Relaxed structures from a DFT study of a neutral Sn atom on Ge's site in clean Ge(001)-2×1, strained by −3.0% in its plane

They can include metastable forms and reference structures, such as a clean host or a free molecule. Learned potentials proposed many of the starting structures, and made any amorphous part.

A slab (Ge111H16Sn), relaxed in r2SCAN+rVV10 with the first 32 atoms held:
128
Lattice="10.975 0 0 0 10.975 0 0 0 32.5" pbc="T T F"
H 3.304 0.56 6
H 8.791 0.56 6
H 4.928 2.184 6
H 10.415 2.184 6
H 0.56 3.304 6
H 6.047 3.304 6
H 2.184 4.928 6
H 7.671 4.928 6
H 3.304 6.047 6
H 8.791 6.047 6
H 4.928 7.671 6
H 10.415 7.671 6
H 0.56 8.791 6
H 6.047 8.791 6
H 2.184 10.415 6
H 7.671 10.415 6
Ge 4.116 1.372 7.026
Ge 9.603 1.372 7.026
Ge 1.372 4.116 7.026
Ge 6.859 4.116 7.026
Ge 4.116 6.859 7.026
Ge 9.603 6.859 7.026
Ge 1.372 9.603 7.026
Ge 6.859 9.603 7.026
Ge 0 0 8.47
Ge 5.487 0 8.47
Ge 2.744 2.744 8.47
Ge 8.231 2.744 8.47
Ge 0 5.487 8.47
Ge 5.487 5.487 8.47
Ge 2.744 8.231 8.47
Ge 8.231 8.231 8.47
Ge 1.372 1.372 9.904
Ge 6.859 1.372 9.91
Ge 4.116 4.116 9.91
Ge 9.603 4.116 9.904
Ge 1.372 6.859 9.91
Ge 6.859 6.86 9.904
Ge 4.116 9.603 9.904
Ge 9.603 9.603 9.91
Ge 2.744 0 11.342
Ge 0 2.744 11.343
Ge 8.231 5.487 11.343
Ge 5.488 8.232 11.343
Ge 8.231 0 11.354
Ge 5.488 2.743 11.354
Ge 2.743 5.488 11.354
Ge 0 8.231 11.354
Ge 4.111 1.367 12.791
Ge 9.607 1.377 12.79
Ge 1.368 4.111 12.792
Ge 6.865 4.119 12.791
Ge 4.119 6.865 12.791
Ge 9.598 6.855 12.791
Ge 1.377 9.607 12.791
Ge 6.855 9.599 12.792
Ge 0.004 0.005 14.231
Ge 2.733 2.732 14.235
Ge 8.243 2.754 14.236
Ge 5.492 5.492 14.23
Ge 10.97 5.483 14.234
Ge 2.754 8.242 14.236
Ge 8.222 8.221 14.236
Ge 5.482 10.97 14.234
Ge 1.368 1.366 15.698
Ge 6.862 1.375 15.657
Ge 4.113 4.114 15.654
Ge 9.609 4.118 15.7
Ge 1.373 6.864 15.657
Ge 6.855 6.853 15.695
Ge 4.12 9.607 15.7
Ge 9.601 9.603 15.657
Ge 8.229 -0.001 17.093
Ge 5.488 2.747 17.09
Ge 2.742 5.487 17.089
Ge 8.23 5.487 17.149
Ge 0 8.234 17.094
Ge 5.488 8.227 17.149
Ge 2.743 0 17.152
Ge 0.002 2.741 17.152
Ge 4.136 1.399 18.563
Ge 9.577 1.353 18.566
Ge 1.399 4.132 18.565
Ge 6.841 4.094 18.568
Ge 4.093 6.836 18.564
Ge 9.618 6.885 18.563
Ge 1.357 9.577 18.57
Ge 6.884 9.614 18.566
Ge 5.508 0.019 19.994
Ge 8.184 2.7 20.021
Ge 2.8 2.797 20.021
Ge 0.019 5.509 19.993
Ge 5.467 5.468 20.008
Ge 2.704 8.179 20.02
Ge 8.275 8.272 20.026
Ge 10.951 10.952 20.002
Ge 1.377 1.392 21.351
Ge 9.586 4.122 21.36
Ge 6.858 6.873 21.378
Ge 4.108 9.599 21.361
Ge 6.837 1.345 21.536
Ge 1.353 6.829 21.537
Ge 9.625 9.617 21.546
Ge 4.146 4.138 21.56
Ge 2.726 0 22.775
Ge 10.97 2.754 22.776
Ge 8.211 5.478 22.806
Ge 5.473 8.238 22.811
Ge 5.49 2.722 23.026
Ge 2.735 5.482 23.027
Ge 0.001 8.215 23.013
Ge 8.226 10.968 23.014
Ge 3.974 1.385 24.387
Ge 9.583 1.491 24.375
Ge 1.426 3.953 24.401
Ge 7.057 3.981 24.399
Ge 9.473 6.892 24.408
Ge 4.014 7.04 24.393
Ge 1.508 9.549 24.388
Ge 6.932 9.454 24.425
Ge 0.708 0.68 25.194
Ge 10.285 4.763 25.219
Ge 4.797 10.251 25.222
Sn 6.23 6.202 25.437
Ge 2.38 2.344 26.06
Ge 8.648 3.051 26.066
Ge 8.079 8.041 26.143
Ge 3.08 8.619 26.069

A slab (Ge111H16Sn), relaxed in r2SCAN+rVV10 with the first 32 atoms held:
128
Lattice="10.975 0 0 0 10.975 0 0 0 32.5" pbc="T T F"
H 3.304 0.56 6
H 8.791 0.56 6
H 4.928 2.184 6
H 10.415 2.184 6
H 0.56 3.304 6
H 6.047 3.304 6
H 2.184 4.928 6
H 7.671 4.928 6
H 3.304 6.047 6
H 8.791 6.047 6
H 4.928 7.671 6
H 10.415 7.671 6
H 0.56 8.791 6
H 6.047 8.791 6
H 2.184 10.415 6
H 7.671 10.415 6
Ge 4.116 1.372 7.026
Ge 9.603 1.372 7.026
Ge 1.372 4.116 7.026
Ge 6.859 4.116 7.026
Ge 4.116 6.859 7.026
Ge 9.603 6.859 7.026
Ge 1.372 9.603 7.026
Ge 6.859 9.603 7.026
Ge 0 0 8.47
Ge 5.487 0 8.47
Ge 2.744 2.744 8.47
Ge 8.231 2.744 8.47
Ge 0 5.487 8.47
Ge 5.487 5.487 8.47
Ge 2.744 8.231 8.47
Ge 8.231 8.231 8.47
Ge 1.371 1.372 9.904
Ge 6.86 1.372 9.91
Ge 4.116 4.115 9.91
Ge 9.603 4.116 9.905
Ge 1.372 6.859 9.91
Ge 6.859 6.86 9.904
Ge 4.116 9.603 9.905
Ge 9.603 9.603 9.91
Ge 2.744 0.001 11.343
Ge 10.974 2.743 11.343
Ge 8.231 5.489 11.343
Ge 5.487 8.23 11.344
Ge 8.231 0 11.354
Ge 5.488 2.743 11.354
Ge 2.744 5.487 11.354
Ge 0.001 8.231 11.353
Ge 4.112 1.368 12.792
Ge 9.608 1.375 12.792
Ge 1.367 4.11 12.791
Ge 6.864 4.12 12.79
Ge 4.12 6.862 12.792
Ge 9.6 6.856 12.792
Ge 1.377 9.608 12.79
Ge 6.855 9.598 12.791
Ge 0.012 0.009 14.235
Ge 2.74 2.74 14.234
Ge 8.235 2.749 14.233
Ge 5.498 5.495 14.236
Ge 10.965 5.476 14.235
Ge 2.748 8.236 14.233
Ge 8.228 8.229 14.234
Ge 5.477 10.963 14.235
Ge 1.381 1.372 15.698
Ge 6.852 1.373 15.656
Ge 4.115 4.12 15.661
Ge 9.602 4.107 15.699
Ge 1.366 6.859 15.655
Ge 6.868 6.859 15.694
Ge 4.115 9.595 15.699
Ge 9.605 9.611 15.66
Ge 8.232 0.013 17.092
Ge 5.478 2.739 17.097
Ge 2.743 5.497 17.095
Ge 8.232 5.483 17.149
Ge 5.494 8.225 17.147
Ge 10.97 8.229 17.094
Ge 0.006 2.74 17.15
Ge 2.748 10.971 17.152
Ge 4.139 1.379 18.578
Ge 9.59 1.353 18.572
Ge 1.395 4.138 18.563
Ge 6.836 4.091 18.562
Ge 4.106 6.835 18.57
Ge 9.627 6.869 18.568
Ge 1.353 9.577 18.563
Ge 6.885 9.624 18.553
Ge 5.547 0.031 20.02
Ge 8.216 2.736 20.01
Ge 2.76 2.764 20.007
Ge 5.44 5.427 20.022
Ge 0.049 5.528 20.021
Ge 2.735 8.216 20.007
Ge 8.248 8.251 19.997
Ge 10.927 10.916 20.014
Ge 1.322 1.385 21.356
Ge 9.58 4.17 21.384
Ge 6.818 6.876 21.354
Ge 4.114 9.635 21.38
Ge 6.9 1.377 21.534
Ge 1.411 6.867 21.533
Ge 9.591 9.562 21.541
Ge 4.105 4.075 21.554
Ge 2.724 0.051 22.786
Ge 10.921 2.754 22.801
Ge 8.197 5.557 22.811
Ge 5.455 8.227 22.813
Ge 5.516 2.717 23.014
Ge 2.749 5.471 23.02
Ge 0.028 8.216 23.008
Ge 8.248 10.956 23.016
Ge 4.221 1.197 24.413
Ge 9.796 1.227 24.43
Ge 1.258 4.103 24.381
Ge 6.9 4.187 24.369
Ge 4.271 6.746 24.428
Ge 9.721 6.699 24.416
Ge 6.757 9.598 24.381
Ge 1.379 9.719 24.369
Ge 2.102 2.001 25.21
Ge 9.009 3.359 25.176
Ge 3.483 8.883 25.177
Ge 7.655 7.552 25.277
Ge 0.446 0.307 26.074
Ge 10.644 5.053 26.056
Ge 5.155 10.54 26.054
Sn 5.899 5.746 26.334

A slab (Ge111H16Sn), relaxed in r2SCAN+rVV10 with the first 32 atoms held:
128
Lattice="10.975 0 0 0 10.975 0 0 0 32.5" pbc="T T F"
H 3.304 0.56 6
H 8.791 0.56 6
H 4.928 2.184 6
H 10.415 2.184 6
H 0.56 3.304 6
H 6.047 3.304 6
H 2.184 4.928 6
H 7.671 4.928 6
H 3.304 6.047 6
H 8.791 6.047 6
H 4.928 7.671 6
H 10.415 7.671 6
H 0.56 8.791 6
H 6.047 8.791 6
H 2.184 10.415 6
H 7.671 10.415 6
Ge 4.116 1.372 7.026
Ge 9.603 1.372 7.026
Ge 1.372 4.116 7.026
Ge 6.859 4.116 7.026
Ge 4.116 6.859 7.026
Ge 9.603 6.859 7.026
Ge 1.372 9.603 7.026
Ge 6.859 9.603 7.026
Ge 0 0 8.47
Ge 5.487 0 8.47
Ge 2.744 2.744 8.47
Ge 8.231 2.744 8.47
Ge 0 5.487 8.47
Ge 5.487 5.487 8.47
Ge 2.744 8.231 8.47
Ge 8.231 8.231 8.47
Ge 1.373 1.371 9.904
Ge 6.859 1.372 9.91
Ge 4.115 4.115 9.91
Ge 9.603 4.116 9.904
Ge 1.372 6.86 9.91
Ge 6.861 6.858 9.904
Ge 4.115 9.603 9.904
Ge 9.603 9.603 9.91
Ge 0.002 2.744 11.34
Ge 8.231 5.486 11.346
Ge 5.489 8.232 11.34
Ge 2.743 10.973 11.345
Ge 8.231 0.001 11.353
Ge 5.486 2.743 11.355
Ge 2.744 5.488 11.353
Ge 10.974 8.231 11.355
Ge 4.111 1.365 12.793
Ge 9.609 1.379 12.788
Ge 1.369 4.111 12.79
Ge 6.86 4.12 12.793
Ge 4.121 6.866 12.788
Ge 9.6 6.854 12.794
Ge 1.373 9.608 12.794
Ge 6.856 9.598 12.789
Ge 0.007 0.014 14.236
Ge 2.738 2.738 14.233
Ge 8.236 2.747 14.231
Ge 5.495 5.501 14.235
Ge 10.968 5.475 14.236
Ge 2.749 8.234 14.232
Ge 8.226 8.227 14.235
Ge 5.479 10.961 14.235
Ge 1.371 1.38 15.701
Ge 6.864 1.361 15.655
Ge 4.118 4.117 15.655
Ge 9.595 4.114 15.696
Ge 1.377 6.85 15.658
Ge 6.861 6.866 15.7
Ge 4.109 9.598 15.698
Ge 9.605 9.607 15.658
Ge 2.743 0.002 17.147
Ge 5.5 2.747 17.079
Ge 2.743 5.476 17.102
Ge 0.009 8.233 17.083
Ge 8.227 10.965 17.105
Ge 10.962 2.744 17.152
Ge 8.235 5.495 17.15
Ge 5.48 8.228 17.155
Ge 4.145 1.401 18.545
Ge 9.578 1.347 18.575
Ge 1.368 4.141 18.574
Ge 6.842 4.099 18.559
Ge 4.1 6.825 18.575
Ge 9.631 6.893 18.56
Ge 1.35 9.584 18.562
Ge 6.866 9.617 18.58
Ge 5.521 0.06 20.013
Ge 8.212 2.736 20.012
Ge 2.76 2.756 19.982
Ge 5.457 5.433 20.026
Ge 0.036 5.557 20.029
Ge 2.72 8.205 20.001
Ge 8.251 8.24 20.014
Ge 10.925 10.917 20.019
Ge 1.391 1.329 21.347
Ge 9.632 4.122 21.377
Ge 6.899 6.796 21.389
Ge 4.141 9.593 21.351
Ge 6.872 1.401 21.539
Ge 4.069 4.1 21.523
Ge 1.385 6.899 21.563
Ge 9.566 9.591 21.554
Ge 0.063 2.741 22.757
Ge 5.541 8.229 22.754
Ge 2.712 10.892 22.797
Ge 8.253 5.428 22.871
Ge 8.23 0.036 23.025
Ge 5.394 2.685 22.99
Ge 2.76 5.51 23.019
Ge 10.94 8.233 23.049
Ge 9.718 1.449 24.342
Ge 4.203 6.961 24.348
Ge 4.118 1.161 24.382
Ge 1.267 4.166 24.387
Ge 9.659 6.699 24.447
Ge 6.731 9.656 24.379
Ge 1.189 9.803 24.448
Sn 6.582 4.288 24.669
Ge 2.031 2.034 25.205
Ge 3.341 9.043 25.191
Ge 8.951 3.521 25.317
Ge 7.544 7.566 25.25
Ge 0.27 0.473 26.072
Ge 10.698 5.134 26.094
Ge 5.117 10.593 26.064
Ge 5.678 6.211 26.251

A slab (Ge111H16Sn), relaxed in r2SCAN+rVV10 with the first 32 atoms held:
128
Lattice="10.975 0 0 0 10.975 0 0 0 32.5" pbc="T T F"
H 3.304 0.56 6
H 8.791 0.56 6
H 4.928 2.184 6
H 10.415 2.184 6
H 0.56 3.304 6
H 6.047 3.304 6
H 2.184 4.928 6
H 7.671 4.928 6
H 3.304 6.047 6
H 8.791 6.047 6
H 4.928 7.671 6
H 10.415 7.671 6
H 0.56 8.791 6
H 6.047 8.791 6
H 2.184 10.415 6
H 7.671 10.415 6
Ge 4.116 1.372 7.026
Ge 9.603 1.372 7.026
Ge 1.372 4.116 7.026
Ge 6.859 4.116 7.026
Ge 4.116 6.859 7.026
Ge 9.603 6.859 7.026
Ge 1.372 9.603 7.026
Ge 6.859 9.603 7.026
Ge 0 0 8.47
Ge 5.487 0 8.47
Ge 2.744 2.744 8.47
Ge 8.231 2.744 8.47
Ge 0 5.487 8.47
Ge 5.487 5.487 8.47
Ge 2.744 8.231 8.47
Ge 8.231 8.231 8.47
Ge 1.372 1.372 9.904
Ge 6.859 1.371 9.91
Ge 4.116 4.115 9.91
Ge 9.602 4.117 9.904
Ge 1.372 6.859 9.91
Ge 6.86 6.859 9.904
Ge 4.115 9.604 9.904
Ge 9.604 9.603 9.91
Ge 2.742 -0.001 11.344
Ge 0.001 2.746 11.341
Ge 8.23 5.487 11.345
Ge 5.488 8.233 11.341
Ge 8.232 0.001 11.353
Ge 5.487 2.742 11.354
Ge 2.745 5.488 11.354
Ge 0 8.23 11.355
Ge 4.109 1.367 12.792
Ge 9.609 1.378 12.788
Ge 1.368 4.112 12.791
Ge 6.863 4.117 12.793
Ge 4.122 6.865 12.788
Ge 9.598 6.855 12.793
Ge 1.376 9.605 12.794
Ge 6.855 9.6 12.791
Ge 0.003 0.005 14.232
Ge 2.731 2.734 14.235
Ge 8.245 2.752 14.235
Ge 5.49 5.492 14.232
Ge 10.971 5.483 14.235
Ge 2.757 8.239 14.236
Ge 8.22 8.223 14.236
Ge 5.481 10.97 14.234
Ge 1.369 1.364 15.698
Ge 6.86 1.376 15.655
Ge 4.105 4.119 15.656
Ge 9.611 4.116 15.7
Ge 1.375 6.863 15.659
Ge 6.859 6.85 15.696
Ge 4.124 9.602 15.701
Ge 9.594 9.608 15.658
Ge 8.217 -0.001 17.099
Ge 5.491 2.759 17.083
Ge 2.731 5.482 17.102
Ge 0.003 8.243 17.086
Ge 2.748 10.973 17.148
Ge 10.974 2.735 17.154
Ge 8.241 5.49 17.151
Ge 5.489 8.218 17.152
Ge 4.145 1.401 18.547
Ge 9.57 1.352 18.569
Ge 1.386 4.122 18.579
Ge 6.847 4.099 18.564
Ge 4.091 6.831 18.57
Ge 9.638 6.887 18.56
Ge 1.357 9.582 18.567
Ge 6.885 9.6 18.573
Ge 5.5 0.015 19.985
Ge 8.182 2.707 20.025
Ge 2.805 2.78 20.014
Ge 0.01 5.506 20.015
Ge 5.48 5.472 20.012
Ge 2.691 8.176 20.019
Ge 8.302 8.271 20.027
Ge 10.949 10.956 20.003
Ge 4.064 9.626 21.35
Ge 1.354 1.41 21.353
Ge 9.535 4.158 21.388
Ge 6.859 6.902 21.375
Ge 6.851 1.32 21.523
Ge 4.152 4.126 21.539
Ge 1.366 6.817 21.555
Ge 9.649 9.613 21.563
Ge 10.972 2.814 22.767
Ge 5.485 8.311 22.768
Ge 2.645 10.948 22.795
Ge 8.158 5.513 22.861
Ge 8.262 0.012 23.021
Ge 5.437 2.645 22.987
Ge 2.79 5.482 23.027
Ge 0.01 8.191 23.045
Ge 9.716 1.455 24.348
Ge 4.206 6.97 24.345
Ge 3.931 1.336 24.365
Ge 1.469 3.966 24.396
Ge 9.468 6.877 24.428
Ge 6.95 9.479 24.405
Ge 1.577 9.407 24.452
Sn 7.042 3.828 24.665
Ge 0.824 0.586 25.188
Ge 10.347 4.771 25.247
Ge 4.813 10.235 25.209
Ge 6.279 6.198 25.312
Ge 2.4 2.337 26.063
Ge 7.919 7.921 26.092
Ge 3.226 8.493 26.075
Ge 8.964 2.926 26.253

A slab (Ge111H16Sn), relaxed in r2SCAN+rVV10 with the first 32 atoms held:
128
Lattice="10.975 0 0 0 10.975 0 0 0 32.5" pbc="T T F"
H 3.304 0.56 6
H 8.791 0.56 6
H 4.928 2.184 6
H 10.415 2.184 6
H 0.56 3.304 6
H 6.047 3.304 6
H 2.184 4.928 6
H 7.671 4.928 6
H 3.304 6.047 6
H 8.791 6.047 6
H 4.928 7.671 6
H 10.415 7.671 6
H 0.56 8.791 6
H 6.047 8.791 6
H 2.184 10.415 6
H 7.671 10.415 6
Ge 4.116 1.372 7.026
Ge 9.603 1.372 7.026
Ge 1.372 4.116 7.026
Ge 6.859 4.116 7.026
Ge 4.116 6.859 7.026
Ge 9.603 6.859 7.026
Ge 1.372 9.603 7.026
Ge 6.859 9.603 7.026
Ge 0 0 8.47
Ge 5.487 0 8.47
Ge 2.744 2.744 8.47
Ge 8.231 2.744 8.47
Ge 0 5.487 8.47
Ge 5.487 5.487 8.47
Ge 2.744 8.231 8.47
Ge 8.231 8.231 8.47
Ge 1.372 1.372 9.904
Ge 6.859 1.372 9.91
Ge 4.115 4.116 9.91
Ge 9.602 4.116 9.904
Ge 1.372 6.86 9.91
Ge 6.86 6.859 9.904
Ge 4.115 9.603 9.904
Ge 9.604 9.603 9.91
Ge 0.002 2.745 11.341
Ge 8.23 5.487 11.345
Ge 5.489 8.233 11.341
Ge 2.742 10.974 11.343
Ge 8.232 0.001 11.353
Ge 5.487 2.743 11.353
Ge 2.745 5.489 11.355
Ge 0 8.231 11.355
Ge 4.109 1.367 12.789
Ge 9.61 1.378 12.789
Ge 1.368 4.112 12.79
Ge 6.862 4.118 12.793
Ge 4.122 6.867 12.791
Ge 9.598 6.854 12.792
Ge 1.376 9.607 12.794
Ge 6.856 9.599 12.79
Ge 0.005 0.007 14.235
Ge 2.734 2.735 14.233
Ge 8.243 2.752 14.234
Ge 5.492 5.496 14.235
Ge 10.97 5.481 14.234
Ge 2.754 8.24 14.237
Ge 8.223 8.224 14.235
Ge 5.48 10.969 14.23
Ge 1.37 1.371 15.699
Ge 6.861 1.371 15.651
Ge 4.107 4.12 15.656
Ge 9.606 4.118 15.699
Ge 1.374 6.859 15.659
Ge 6.86 6.857 15.699
Ge 4.121 9.606 15.699
Ge 9.601 9.603 15.659
Ge 2.747 0.002 17.149
Ge 5.499 2.759 17.077
Ge 2.732 5.481 17.103
Ge 0.006 8.237 17.092
Ge 8.219 10.967 17.093
Ge 10.972 2.741 17.151
Ge 8.244 5.498 17.154
Ge 5.484 8.223 17.15
Ge 4.145 1.412 18.542
Ge 9.574 1.345 18.558
Ge 1.373 4.136 18.583
Ge 6.845 4.106 18.561
Ge 4.089 6.834 18.569
Ge 9.639 6.889 18.575
Ge 1.361 9.578 18.569
Ge 6.883 9.601 18.573
Ge 5.503 0.028 19.978
Ge 8.203 2.72 20.004
Ge 2.79 2.783 20.001
Ge 0.017 5.522 20.043
Ge 5.472 5.473 20.01
Ge 2.696 8.174 20.024
Ge 8.281 8.257 20.037
Ge 10.939 10.939 19.995
Ge 1.359 1.384 21.333
Ge 4.096 9.614 21.344
Ge 9.557 4.134 21.403
Ge 6.873 6.855 21.401
Ge 6.863 1.353 21.5
Ge 4.114 4.151 21.528
Ge 1.373 6.843 21.589
Ge 9.641 9.598 21.563
Ge 0.098 2.849 22.755
Ge 5.523 8.315 22.769
Ge 2.658 10.927 22.764
Ge 5.407 2.65 22.938
Ge 8.212 5.497 22.892
Ge 8.245 0.024 22.996
Ge 2.786 5.49 23.069
Ge 10.94 8.184 23.082
Ge 3.924 1.338 24.333
Ge 9.776 1.411 24.308
Ge 1.381 4.059 24.449
Ge 4.168 7.049 24.358
Ge 1.539 9.464 24.435
Ge 6.969 9.495 24.426
Ge 9.533 6.758 24.498
Sn 6.803 3.964 24.716
Ge 0.887 0.672 25.227
Ge 4.811 10.252 25.213
Ge 9.26 3.512 25.381
Ge 6.262 6.388 25.363
Ge 2.458 2.434 26.036
Ge 10.847 5.26 26.045
Ge 8.023 7.969 26.101
Ge 3.171 8.558 26.081

A slab (Ge111H16Sn), relaxed in r2SCAN+rVV10 with the first 32 atoms held:
128
Lattice="10.975 0 0 0 10.975 0 0 0 32.5" pbc="T T F"
H 3.304 0.56 6
H 8.791 0.56 6
H 4.928 2.184 6
H 10.415 2.184 6
H 0.56 3.304 6
H 6.047 3.304 6
H 2.184 4.928 6
H 7.671 4.928 6
H 3.304 6.047 6
H 8.791 6.047 6
H 4.928 7.671 6
H 10.415 7.671 6
H 0.56 8.791 6
H 6.047 8.791 6
H 2.184 10.415 6
H 7.671 10.415 6
Ge 4.116 1.372 7.026
Ge 9.603 1.372 7.026
Ge 1.372 4.116 7.026
Ge 6.859 4.116 7.026
Ge 4.116 6.859 7.026
Ge 9.603 6.859 7.026
Ge 1.372 9.603 7.026
Ge 6.859 9.603 7.026
Ge 0 0 8.47
Ge 5.487 0 8.47
Ge 2.744 2.744 8.47
Ge 8.231 2.744 8.47
Ge 0 5.487 8.47
Ge 5.487 5.487 8.47
Ge 2.744 8.231 8.47
Ge 8.231 8.231 8.47
Ge 1.373 1.371 9.905
Ge 6.86 1.371 9.909
Ge 4.115 4.116 9.909
Ge 9.602 4.116 9.905
Ge 1.372 6.859 9.91
Ge 6.86 6.859 9.905
Ge 4.115 9.604 9.905
Ge 9.604 9.603 9.91
Ge 2.744 0 11.347
Ge 0 2.744 11.342
Ge 8.231 5.487 11.347
Ge 5.488 8.231 11.342
Ge 8.232 0 11.353
Ge 5.488 2.744 11.351
Ge 2.744 5.488 11.353
Ge 0 8.231 11.354
Ge 4.112 1.372 12.791
Ge 9.609 1.375 12.79
Ge 1.367 4.112 12.79
Ge 6.863 4.115 12.792
Ge 4.121 6.864 12.789
Ge 9.598 6.858 12.793
Ge 1.377 9.604 12.794
Ge 6.855 9.599 12.79
Ge 0.003 0.003 14.234
Ge 2.733 2.738 14.235
Ge 8.242 2.749 14.235
Ge 5.49 5.489 14.231
Ge 10.971 5.484 14.234
Ge 2.756 8.238 14.237
Ge 8.219 8.224 14.237
Ge 5.485 10.973 14.231
Ge 1.371 1.367 15.694
Ge 6.868 1.367 15.661
Ge 4.106 4.121 15.661
Ge 9.605 4.12 15.694
Ge 1.377 6.859 15.662
Ge 6.855 6.85 15.693
Ge 4.12 9.611 15.694
Ge 9.597 9.604 15.662
Ge 0.001 2.743 17.14
Ge 5.488 2.745 17.08
Ge 2.74 5.49 17.113
Ge 8.234 5.489 17.149
Ge 0 8.232 17.091
Ge 5.488 8.23 17.138
Ge 2.742 10.973 17.149
Ge 8.233 10.972 17.113
Ge 4.139 1.396 18.553
Ge 9.596 1.359 18.573
Ge 1.379 4.126 18.574
Ge 6.838 4.091 18.554
Ge 4.091 6.866 18.571
Ge 9.628 6.882 18.565
Ge 1.349 9.58 18.567
Ge 6.885 9.595 18.572
Ge 5.497 0.002 19.983
Ge 8.192 2.711 20.008
Ge 2.785 2.775 20.008
Ge 0.009 5.507 20.019
Ge 5.478 5.485 19.983
Ge 2.683 8.199 20.038
Ge 8.294 8.262 20.038
Ge 10.965 10.954 20.019
Ge 1.4 1.372 21.389
Ge 9.568 4.121 21.39
Ge 6.882 6.85 21.382
Ge 4.087 9.618 21.384
Ge 6.886 1.294 21.483
Ge 4.092 4.19 21.484
Ge 1.338 6.842 21.563
Ge 9.64 9.617 21.564
Ge 10.973 2.748 22.771
Ge 5.486 8.235 22.753
Ge 8.23 5.496 22.875
Ge 2.734 10.97 22.874
Ge 2.739 5.489 23.017
Ge 8.239 10.969 23.018
Sn 5.489 2.741 23.116
Ge 0.002 8.229 23.054
Ge 9.612 1.486 24.371
Ge 1.375 3.994 24.376
Ge 4.157 6.95 24.356
Ge 6.829 9.505 24.36
Ge 9.431 6.981 24.457
Ge 1.55 9.47 24.459
Ge 3.849 1.407 24.604
Ge 7.132 4.067 24.609
Ge 0.709 0.621 25.246
Ge 10.276 4.856 25.245
Ge 6.269 6.2 25.281
Ge 4.716 10.251 25.284
Ge 7.826 7.985 26.086
Ge 3.159 8.467 26.085
Ge 2.205 2.41 26.16
Ge 8.782 3.067 26.159

A slab (Ge111H16Sn), relaxed in r2SCAN+rVV10 with the first 32 atoms held:
128
Lattice="10.975 0 0 0 10.975 0 0 0 32.5" pbc="T T F"
H 3.304 0.56 6
H 8.791 0.56 6
H 4.928 2.184 6
H 10.415 2.184 6
H 0.56 3.304 6
H 6.047 3.304 6
H 2.184 4.928 6
H 7.671 4.928 6
H 3.304 6.047 6
H 8.791 6.047 6
H 4.928 7.671 6
H 10.415 7.671 6
H 0.56 8.791 6
H 6.047 8.791 6
H 2.184 10.415 6
H 7.671 10.415 6
Ge 4.116 1.372 7.026
Ge 9.603 1.372 7.026
Ge 1.372 4.116 7.026
Ge 6.859 4.116 7.026
Ge 4.116 6.859 7.026
Ge 9.603 6.859 7.026
Ge 1.372 9.603 7.026
Ge 6.859 9.603 7.026
Ge 0 0 8.47
Ge 5.487 0 8.47
Ge 2.744 2.744 8.47
Ge 8.231 2.744 8.47
Ge 0 5.487 8.47
Ge 5.487 5.487 8.47
Ge 2.744 8.231 8.47
Ge 8.231 8.231 8.47
Ge 1.373 1.371 9.905
Ge 6.86 1.371 9.909
Ge 4.115 4.116 9.909
Ge 9.602 4.116 9.905
Ge 1.372 6.86 9.91
Ge 6.86 6.859 9.905
Ge 4.115 9.604 9.905
Ge 9.603 9.603 9.91
Ge 2.744 0 11.347
Ge 0 2.744 11.342
Ge 8.231 5.488 11.347
Ge 5.487 8.231 11.342
Ge 8.232 0 11.353
Ge 5.488 2.744 11.351
Ge 2.744 5.488 11.353
Ge 0 8.231 11.354
Ge 4.116 1.369 12.792
Ge 9.608 1.377 12.79
Ge 1.367 4.111 12.789
Ge 6.859 4.119 12.791
Ge 4.119 6.865 12.79
Ge 9.602 6.855 12.794
Ge 1.374 9.608 12.793
Ge 6.856 9.597 12.789
Ge 0.007 0.012 14.237
Ge 2.742 2.741 14.231
Ge 8.233 2.747 14.231
Ge 5.493 5.498 14.235
Ge 10.969 5.475 14.237
Ge 2.747 8.235 14.234
Ge 8.228 8.228 14.234
Ge 5.482 10.964 14.235
Ge 1.381 1.376 15.693
Ge 6.864 1.364 15.661
Ge 4.11 4.125 15.661
Ge 9.595 4.111 15.694
Ge 1.372 6.854 15.662
Ge 6.865 6.86 15.694
Ge 4.112 9.601 15.694
Ge 9.602 9.609 15.662
Ge 0.001 2.743 17.139
Ge 5.486 2.744 17.08
Ge 2.741 5.492 17.113
Ge 8.233 5.489 17.149
Ge 5.488 8.23 17.14
Ge 10.974 8.231 17.091
Ge 2.743 10.972 17.149
Ge 8.234 10.974 17.113
Ge 9.611 1.347 18.572
Ge 4.14 1.393 18.554
Ge 1.365 4.141 18.571
Ge 6.836 4.092 18.553
Ge 4.105 6.852 18.574
Ge 9.626 6.882 18.567
Ge 1.35 9.578 18.565
Ge 6.872 9.61 18.572
Ge 5.52 0.039 20.008
Ge 8.229 2.734 19.984
Ge 2.746 2.753 19.983
Ge 5.457 5.446 20.007
Ge 0.032 5.547 20.038
Ge 2.724 8.222 20.019
Ge 8.252 8.241 20.019
Ge 10.944 10.912 20.038
Ge 1.38 1.35 21.383
Ge 9.587 4.145 21.384
Ge 6.858 6.833 21.388
Ge 4.109 9.639 21.39
Ge 6.937 1.344 21.483
Ge 4.042 4.139 21.483
Ge 1.389 6.893 21.563
Ge 9.589 9.566 21.564
Ge 10.969 2.746 22.753
Ge 5.481 8.234 22.771
Ge 2.735 0.003 22.876
Ge 8.235 5.5 22.873
Ge 2.742 5.491 23.017
Ge 8.237 10.967 23.019
Sn 5.49 2.741 23.116
Ge 0.003 8.229 23.054
Ge 9.702 1.401 24.362
Ge 1.282 4.072 24.355
Ge 4.237 6.854 24.376
Ge 6.746 9.592 24.371
Ge 9.738 6.68 24.46
Ge 1.252 9.775 24.456
Ge 4.167 1.099 24.611
Ge 6.827 4.38 24.602
Ge 7.611 7.519 25.246
Ge 3.376 8.928 25.246
Ge 2.033 1.961 25.282
Ge 8.957 3.513 25.284
Ge 0.249 0.404 26.086
Ge 10.742 5.071 26.085
Ge 5.822 6.023 26.159
Ge 5.166 10.421 26.16
